{"compound": "β-Si3N4(0001) with 6.0 × 10¹⁴ cm⁻² OH and 6.0 × 10¹⁴ cm⁻² NH", "system": "reaction N-H* + RuCp2 → N-Ru(C5H5)* + CpH (RuCp2 = bis(cyclopentadienyl)ruthenium), 10 Pa gas pressure, 1.50 nm² cell", "method": "transition-state theory on r2SCAN+rVV10", "remark": "this method missed its lab check on sticking probabilities; a higher saddle may lie on the way; a lower path may exist; a structure isn't fully relaxed; the slab has a lower form; with estimated vibrations", "log10 of the net rate per site in s⁻¹, ignoring competing reactions (150 °C)": -26.2, "log10 of the net rate per site in s⁻¹, ignoring competing reactions (250 °C)": -21.3, "log10 of the net rate per site in s⁻¹, ignoring competing reactions (350 °C)": -17.9, "log10 of the net rate per site in s⁻¹, ignoring competing reactions (450 °C)": -15.4}
{"compound": "clean Cu(111)", "system": "reaction Hf(NO3)4 → HfN4O12* (with its ring open), 10 Pa gas pressure, 0.88 nm² cell", "method": "transition-state theory on optB88-vdW//r2SCAN+rVV10", "remark": "r2SCAN+rVV10 missed its lab check on sticking probabilities; an upper limit; no saddle was found; the adsorbed molecule has a nearly broken bond", "log10 of the net rate per site in s⁻¹, ignoring competing reactions (150 °C)": 4.1, "log10 of the net rate per site in s⁻¹, ignoring competing reactions (250 °C)": 4.0, "log10 of the net rate per site in s⁻¹, ignoring competing reactions (350 °C)": 4.0, "log10 of the net rate per site in s⁻¹, ignoring competing reactions (450 °C)": 4.0}
{"compound": "clean Mo(110)", "system": "reaction MoCl5 → MoCl5* (between the inhibitors) at a full inhibitor layer of pivalic acid (bound by tBuCOOH → C5H9O* + O* + ½ H2; 2.6 per nm²), 10 Pa gas pressure, 1.54 nm² cell", "method": "transition-state theory on rev-vdW-DF2//r2SCAN+rVV10", "remark": "not checked against measurements; from a constrained structure, not a true saddle; other bonds change too; the adsorbed precursor is ionized, so this holds only at about one per cell; the product can fall back, so it assumes a further step that takes 1 s; the top may be a constrained point on the way into the layer; with estimated vibrations", "log10 of the net rate per site in s⁻¹, ignoring competing reactions (250 °C)": -2.3, "log10 of the net rate per site in s⁻¹, ignoring competing reactions (400 °C)": -5.0, "log10 of the net rate per site in s⁻¹, ignoring competing reactions (550 °C)": -6.6}
{"compound": "OH-terminated amorphous SiO2 (4.1 OH nm⁻²)", "system": "reaction C3H9Si* + NH3 → C3H11NSi + H* at a full inhibitor layer of (dimethylamino)trimethylsilane (bound by SiMe3(NMe2) + H* → SiC3H9* + C2H7N; 2.8 per nm²), 10 Pa gas pressure, 1.45 nm² cell", "method": "transition-state theory on r2SCAN+rVV10", "remark": "this method missed its lab check on layers' densities and losses; one patch of a glass that a learned potential made; the loss may only thin the layer; the slab has a lower form", "log10 of the net rate per site in s⁻¹, ignoring competing reactions (150 °C)": -11.5, "log10 of the net rate per site in s⁻¹, ignoring competing reactions (250 °C)": -9.3, "log10 of the net rate per site in s⁻¹, ignoring competing reactions (350 °C)": -7.8, "log10 of the net rate per site in s⁻¹, ignoring competing reactions (450 °C)": -6.7}
{"compound": "native oxide of tungsten, modeled as amorphous WO3 with 4.1 OH per nm²", "system": "reaction O-H* + Ru(tmm)(CO)3 → O-Ru(CO)3(tmm·H)* (Ru(tmm)(CO)3 = tricarbonyl(trimethylenemethane)ruthenium) at a full inhibitor layer of butylphosphonic acid (bound by BuPO3H2 + OH* → PC4H10O3* + H2O; 1.4 per nm²), less one molecule per cell,, 10 Pa gas pressure, 1.46 nm² cell", "method": "transition-state theory on HSE06-D3(BJ)//r2SCAN+rVV10", "remark": "not checked against measurements; from a constrained structure, not a true saddle; one patch of a glass that a learned potential made; the product can fall back, so it assumes a further step that takes 1 s; with estimated vibrations", "log10 of the net rate per site in s⁻¹, ignoring competing reactions (150 °C)": 0.3, "log10 of the net rate per site in s⁻¹, ignoring competing reactions (250 °C)": -1.6, "log10 of the net rate per site in s⁻¹, ignoring competing reactions (350 °C)": -3.5}
{"compound": "Cu2O(100) with 5.6 bridging OH per nm² (a model of copper's native oxide)", "system": "reaction aniline → NHPh* + H* (by N-H scission), 1.43 nm² cell, gas at 10 Pa", "method": "transition-state theory on r2SCAN+rVV10", "remark": "this method missed its lab check on sticking probabilities; the product can fall back, so it assumes a further step that takes 1 s; with estimated vibrations", "log10 of the net rate per site in s⁻¹, ignoring competing reactions (150 °C)": -2.8, "log10 of the net rate per site in s⁻¹, ignoring competing reactions (250 °C)": -4.9, "log10 of the net rate per site in s⁻¹, ignoring competing reactions (350 °C)": -6.4, "log10 of the net rate per site in s⁻¹, ignoring competing reactions (450 °C)": -7.4}
{"compound": "OH-terminated amorphous HfO2 (6.7 OH nm⁻²)", "system": "reaction SiMe2(tBu)(NMe2) → SiMe2(tBu)* + NMe2* (with further changes of bonds; SiMe2(tBu)(NMe2) = (tert-butyl)(dimethylamino)dimethylsilane), 10 Pa gas pressure, 1.19 nm² cell", "method": "transition-state theory on HSE06-D3(BJ)//r2SCAN+rVV10", "remark": "r2SCAN+rVV10 missed its lab check on sticking probabilities; a lower path may exist; one patch of a glass that a learned potential made; other bonds change too; with estimated vibrations", "log10 of the net rate per site in s⁻¹, ignoring competing reactions (150 °C)": -16.0, "log10 of the net rate per site in s⁻¹, ignoring competing reactions (250 °C)": -13.7, "log10 of the net rate per site in s⁻¹, ignoring competing reactions (350 °C)": -12.2, "log10 of the net rate per site in s⁻¹, ignoring competing reactions (450 °C)": -11.0}
{"compound": "a-Si2N2O with NH2, OH and NH surface densities of 1.7, 3.4 and 3.4 nm⁻²", "system": "reaction O-H* + GeCl4 → O-GeCl3* + HCl, 10 Pa gas pressure, 1.18 nm² cell", "method": "transition-state theory on HSE06-D3(BJ)//r2SCAN+rVV10", "remark": "r2SCAN+rVV10 missed its lab check on sticking probabilities; includes a surface proton's move; its edge-sharing tetrahedra may be unusually reactive; one patch of a glass that a learned potential made; the adsorbed by-product has given its proton to another atom; the slab has a lower form; with estimated vibrations", "log10 of the net rate per site in s⁻¹, ignoring competing reactions (150 °C)": -1.5, "log10 of the net rate per site in s⁻¹, ignoring competing reactions (250 °C)": -1.4, "log10 of the net rate per site in s⁻¹, ignoring competing reactions (350 °C)": -1.3, "log10 of the net rate per site in s⁻¹, ignoring competing reactions (450 °C)": -1.3}
{"compound": "OH-terminated amorphous Ta2O5 (4.7 OH nm⁻²)", "system": "reaction [C5H7O2]* + Hf(NMe2)4 → NMe2* + [C5H7O2]Hf(NMe2)3* (Hf(NMe2)4 = tetrakis(dimethylamido)hafnium) at a full inhibitor layer of acetylacetone (enol) (bound by Hacac + OH* → C5H7O2* + H2O; 3.1 per nm²), 10 Pa gas pressure, 1.27 nm² cell", "method": "transition-state theory on optB88-vdW//r2SCAN+rVV10", "remark": "not checked against measurements; a product has no bond to the surface, and might desorb; an unconfirmed saddle; one patch of a glass that a learned potential made; other bonds change too; the slab has a lower form; with estimated vibrations", "log10 of the net rate per site in s⁻¹, ignoring competing reactions (150 °C)": -17.8, "log10 of the net rate per site in s⁻¹, ignoring competing reactions (250 °C)": -15.7, "log10 of the net rate per site in s⁻¹, ignoring competing reactions (350 °C)": -14.3}
{"compound": "bare Ru(0001)", "system": "reaction Ru(tmm)(CO)3 → C7H5O3Ru* + H* (by C-H scission; Ru(tmm)(CO)3 = tricarbonyl(trimethylenemethane)ruthenium) at a full inhibitor layer of butylphosphonic acid (bound by BuPO3H2 → PC4H10O3* + ½ H2; 5.7 per nm²), 1.57 nm² cell, gas at 10 Pa", "method": "transition-state theory on r2SCAN+rVV10", "remark": "not checked against measurements; a surface atom is drawn up, over an unknown barrier; from a constrained structure, not a true saddle; its electronic state is in doubt; the final products' energy is unknown; the reference layer relaxed to a lower form; with estimated vibrations", "log10 of the net rate per site in s⁻¹, ignoring competing reactions (150 °C)": -94.5, "log10 of the net rate per site in s⁻¹, ignoring competing reactions (250 °C)": -76.7, "log10 of the net rate per site in s⁻¹, ignoring competing reactions (350 °C)": -64.5}
{"compound": "hydroxylated monoclinic ZrO2(-111), with 4.5 bridging OH per nm²", "system": "reaction MoCl5 → MoCl4* + Cl* at a full inhibitor layer of acetic acid (bound by AcOH + OH* → C2H3O2* + H2O; 4.5 per nm²), 1.33 nm² cell, gas at 10 Pa", "method": "transition-state theory on r2SCAN+rVV10", "remark": "not checked against measurements; a higher saddle may lie on the way; a surface atom is drawn up, over an unknown barrier; an unconfirmed saddle; other bonds change too; the product can fall back, so it assumes a further step that takes 1 s; with estimated vibrations", "log10 of the net rate per site in s⁻¹, ignoring competing reactions (250 °C)": -5.2, "log10 of the net rate per site in s⁻¹, ignoring competing reactions (400 °C)": -4.6, "log10 of the net rate per site in s⁻¹, ignoring competing reactions (550 °C)": -5.1}
{"compound": "Si(100)-(2×1), with one H on each dimer atom", "system": "reaction RuO4 → RuO3* + O* (with further changes of bonds, opening one of the surface's Si-Si bonds, with one of its O inserted into a bond of the surface), 1.18 nm² cell, gas at 10 Pa", "method": "transition-state theory on rev-vdW-DF2//r2SCAN+rVV10", "remark": "this method missed its lab check on sticking probabilities; a higher saddle may lie on the way; a lower, reacted state exists; a spin crossing wasn't calculated; a structure isn't fully relaxed; an electron probably moves on adsorption; an unconfirmed saddle; other bonds change too; the path was followed in a higher electronic state; with estimated vibrations", "log10 of the net rate per site in s⁻¹, ignoring competing reactions (150 °C)": 4.3, "log10 of the net rate per site in s⁻¹, ignoring competing reactions (250 °C)": 4.3, "log10 of the net rate per site in s⁻¹, ignoring competing reactions (350 °C)": 4.2, "log10 of the net rate per site in s⁻¹, ignoring competing reactions (450 °C)": 4.2}
{"compound": "(110)-oriented W with a (2×1) superstructure of O in threefold hollows (one O per two surface W atoms)", "system": "reaction HfCp(NMe2)3 → C11H22HfN3* + H* (by C-H scission, on the surface's metal atoms; HfCp(NMe2)3 = (cyclopentadienyl)tris(dimethylamido)hafnium), 10 Pa gas pressure, 1.13 nm² cell", "method": "transition-state theory on r2SCAN+rVV10", "remark": "this method missed its lab check on sticking probabilities; assumes that the H is carried off; crowded by its periodic images; with estimated vibrations", "log10 of the net rate per site in s⁻¹, ignoring competing reactions (150 °C)": 2.3, "log10 of the net rate per site in s⁻¹, ignoring competing reactions (250 °C)": 2.1, "log10 of the net rate per site in s⁻¹, ignoring competing reactions (350 °C)": 0.6, "log10 of the net rate per site in s⁻¹, ignoring competing reactions (450 °C)": -0.4}
{"compound": "OH-terminated amorphous Al2O3 (7.2 OH nm⁻²)", "system": "reaction O-H* + Hf(NEtMe)4 → O-Hf(NEtMe)3* + HNEtMe (Hf(NEtMe)4 = tetrakis(ethylmethylamido)hafnium), 10 Pa gas pressure, 2.22 nm² cell", "method": "transition-state theory on optB88-vdW//r2SCAN+rVV10", "remark": "r2SCAN+rVV10 missed its lab check on sticking probabilities; an upper limit; includes a surface proton's move; no saddle was found; one patch of a glass that a learned potential made; the slab has a lower form; with estimated vibrations", "log10 of the net rate per site in s⁻¹, ignoring competing reactions (150 °C)": 4.1, "log10 of the net rate per site in s⁻¹, ignoring competing reactions (250 °C)": 4.1, "log10 of the net rate per site in s⁻¹, ignoring competing reactions (350 °C)": 4.0, "log10 of the net rate per site in s⁻¹, ignoring competing reactions (450 °C)": 4.0}
{"compound": "hydroxylated wurtzite ZnO(0001) (5.6 bridging OH/nm²)", "system": "reaction OH* + BuSH → SBu* + H2O (BuSH = butanethiol), 10 Pa gas pressure, 1.08 nm² cell", "method": "transition-state theory on HSE06-D3(BJ)//r2SCAN+rVV10", "remark": "r2SCAN+rVV10 missed its lab check on sticking probabilities; an upper limit; includes a rearrangement of the surface; no saddle was found; the polar slab has an unscreened field; with estimated vibrations", "log10 of the net rate per site in s⁻¹, ignoring competing reactions (150 °C)": 4.4, "log10 of the net rate per site in s⁻¹, ignoring competing reactions (250 °C)": 4.4, "log10 of the net rate per site in s⁻¹, ignoring competing reactions (350 °C)": 4.3, "log10 of the net rate per site in s⁻¹, ignoring competing reactions (450 °C)": 4.3}
{"compound": "bare (100) face of TiN", "system": "reaction [C6H6N]* + Mo(NMe2)4 → NMe2* + [C6H6N]Mo(NMe2)3 (Mo(NMe2)4 = tetrakis(dimethylamido)molybdenum) at a full inhibitor layer of aniline (bound by aniline → C6H6N* + ½ H2; 4.5 per nm²), 10 Pa gas pressure, 1.78 nm² cell", "method": "transition-state theory on optB88-vdW//r2SCAN+rVV10", "remark": "not checked against measurements; from a constrained structure, not a true saddle; its electronic state is in doubt; the final products' energy is unknown; with estimated vibrations", "log10 of the net rate per site in s⁻¹, ignoring competing reactions (150 °C)": -50.7, "log10 of the net rate per site in s⁻¹, ignoring competing reactions (250 °C)": -42.3, "log10 of the net rate per site in s⁻¹, ignoring competing reactions (350 °C)": -36.6}
{"compound": "4H-SiC(0001) with each outermost Si atom capped by a single OH", "system": "reaction O-H* + MoO2Cl2 → O-MoO2Cl* + HCl, 10 Pa gas pressure, 0.98 nm² cell", "method": "transition-state theory on r2SCAN+rVV10", "remark": "this method missed its lab check on sticking probabilities; a higher saddle may lie on the way; a lower path may exist; on the hexagonally stacked one of this polytype's two terraces", "log10 of the net rate per site in s⁻¹, ignoring competing reactions (150 °C)": -4.6, "log10 of the net rate per site in s⁻¹, ignoring competing reactions (250 °C)": -4.1, "log10 of the net rate per site in s⁻¹, ignoring competing reactions (350 °C)": -3.8, "log10 of the net rate per site in s⁻¹, ignoring competing reactions (450 °C)": -3.6}
{"compound": "OH-terminated amorphous TiO2 (4.1 OH nm⁻²)", "system": "reaction [C6H6N]* + HfCl4 → Cl* + [C6H6N]HfCl3 at a full inhibitor layer of aniline (bound by aniline + OH* → C6H6N* + H2O; 2.7 per nm²), less one molecule per cell,, 10 Pa gas pressure, 1.46 nm² cell", "method": "transition-state theory on optB88-vdW//r2SCAN+rVV10", "remark": "not checked against measurements; in the adsorbed product the ligand only bridges to the surface; no saddle was found; one patch of a glass that a learned potential made; the product can fall back, so it assumes a further step that takes 1 s; the products lie above the transition state; with estimated vibrations", "log10 of the net rate per site in s⁻¹, ignoring competing reactions (150 °C)": -12.5, "log10 of the net rate per site in s⁻¹, ignoring competing reactions (250 °C)": -8.4, "log10 of the net rate per site in s⁻¹, ignoring competing reactions (350 °C)": -3.9}